Calculated properties

PET-OMat-S (machine-learned potential) run on Ba2SrRhSe6 (Fm-3m) finished: elastic tensor component C11 = 84.23 GPa, elastic tensor component C12 = 25.76 GPa, elastic tensor component C44 = -7.49 GPa
SevenNet-l3i5 (machine-learned potential) run on AsCo2Pd2Sb (P4mm, tetragonal) finished: elastic tensor component C11 = 184.1 GPa, elastic tensor component C12 = 126.8 GPa, elastic tensor component C13 = 133.2 GPa, elastic tensor component C33 = 237.6 GPa, elastic tensor component C44 = -9.13 GPa
PET-OMat-S (machine-learned potential) run on SrCrS2 (P4/nmm) finished: elastic tensor component C11 = 21.46 GPa, elastic tensor component C12 = 123.0 GPa, elastic tensor component C13 = 29.17 GPa, elastic tensor component C33 = 88.86 GPa, elastic tensor component C44 = 9.52 GPa
MACE-MPA-0 (machine-learned potential) run on As2Ba2Os (I4/mmm, tetragonal) finished: elastic tensor component C11 = 40.59 GPa, elastic tensor component C12 = 37.17 GPa, elastic tensor component C13 = 4.85 GPa, elastic tensor component C33 = 88.43 GPa, elastic tensor component C44 = -3.55 GPa
PET-OMat-S (machine-learned potential) run on AlBa2Ir (R3m, rhombohedral) finished: elastic tensor component C11 = 52.45 GPa, elastic tensor component C12 = 26.20 GPa, elastic tensor component C13 = -1.34 GPa, elastic tensor component C33 = -1.53 GPa, elastic tensor component C44 = -0.41 GPa
GFN1-xTB (tight binding) run on In3Ga2BP6 (P3m1) finished: elastic tensor component C11 = 79.92 GPa, elastic tensor component C12 = 81.61 GPa, elastic tensor component C13 = 51.42 GPa, elastic tensor component C33 = 145.8 GPa, elastic tensor component C44 = 25.97 GPa
AM05 run on GaIr2Ti (Fm-3m, cubic) (remark: doubtful: the cell is unstable against strain in DFT) finished: elastic tensor component C11 = 39.06 GPa, elastic tensor component C12 = 354.5 GPa, elastic tensor component C44 = 103.6 GPa
PET-OMAD-S (machine-learned potential) run on Au12SnZn3 (P4/mmm, tetragonal) finished: elastic tensor component C11 = 156.5 GPa, elastic tensor component C12 = 132.5 GPa, elastic tensor component C13 = 129.6 GPa, elastic tensor component C33 = 147.5 GPa, elastic tensor component C44 = -0.12 GPa
PET-OMat-S (machine-learned potential) run on AlCo3MoTa3 (P-6m2, hexagonal) finished: elastic tensor component C11 = 161.5 GPa, elastic tensor component C12 = 220.0 GPa, elastic tensor component C13 = 151.7 GPa, elastic tensor component C33 = 280.1 GPa, elastic tensor component C44 = 8.67 GPa
r2SCAN meta-GGA run on Cu3Hg5 (P4/mmm, tetragonal) (remark: doubtful: the cell is unstable against strain in DFT) finished: elastic tensor component C11 = 76.62 GPa, elastic tensor component C12 = 80.43 GPa, elastic tensor component C13 = 62.63 GPa, elastic tensor component C33 = 71.03 GPa, elastic tensor component C44 = -42.40 GPa
DFT-LDA run on HgLiNaTe2 (I-4m2, tetragonal) (remark: doubtful: the cell is unstable against strain in DFT) finished: elastic tensor component C11 = 54.48 GPa, elastic tensor component C12 = 8.14 GPa, elastic tensor component C13 = 14.78 GPa, elastic tensor component C33 = 64.05 GPa, elastic tensor component C44 = -13.68 GPa
PET-OMat-S (machine-learned potential) run on BiIMg2 (P4/mmm, tetragonal) finished: elastic tensor component C11 = 38.09 GPa, elastic tensor component C12 = 55.18 GPa, elastic tensor component C13 = 16.75 GPa, elastic tensor component C33 = 85.42 GPa, elastic tensor component C44 = 14.52 GPa